DFT results

At the r2SCAN meta-GGA level, trigonal Rb2In4O7 (No. 162) shows a bulk elastic modulus of 100 GPa.